First-principles data

## AuTlAs in P21/c
r²SCAN+rVV10 results
net magnetic moment μ: 0.00 Bohr magnetons per atom

## Ba3TaSb2As3 in P6_3/mcm, no. 193
DFT (r2SCAN) results
crystallographic density Dx: 6.21 g/cm^3
energy relative to competing phases: 59 meV/atom
atomisation energy per atom: 4.07 eV atom⁻¹
DOS at the Fermi level: 0.80 per eV per atom

## (C2H3N3)2(I2) in P-1, no. 2
r²SCAN+D4 results
crystallographic density Dx: 2.62 g/cm^3

## Li3NiCoO5 in P-1, no. 2
r²SCAN+U results
cell volume per atom: 7.9 A^3/atom

## Bi2Th3O7Se2 in R-3m, no. 166
r²SCAN+rVV10 results
crystallographic density Dx: 9.21 g/cm^3
atomisation energy per atom: 6.52 eV atom⁻¹

## Gd2InGe2 in P4/mbm, no. 127
DFT (PBE) results
shear modulus G: 35 GPa
modulus of elasticity: 89 GPa

## Ba2ScInS5 in Cmc2_1, no. 36
DFT (PBE) results
computed band gap: 1.90 eV

## LiBe2H5 in Pmc2_1, no. 26
DFT (PBE) results
cell volume per atom: 9.5 A^3/atom

## BaCdSi in P-6m2, no. 187
DFT (PBEsol) results
crystallographic density Dx: 5.35 g/cm^3
DOS at the Fermi level: 0.40 per eV per atom

## Y(OH)2Cl in P2_1/m, no. 11
DD-r²SCANH with spin-orbit coupling results
computed band gap: 7.72 eV

## thallium(I) perrhenate in I4_1/a, no. 88
DFT (PBE) results
E_form: -1.59 eV atom⁻¹

## LiV4O8 in I-4m2, no. 119
DFT (r2SCAN) results
crystallographic density Dx: 4.02 g/cm^3
energy relative to competing phases: 93 meV/atom
atomisation energy per atom: 5.86 eV atom⁻¹
DOS at the Fermi level: 0.06 per eV per atom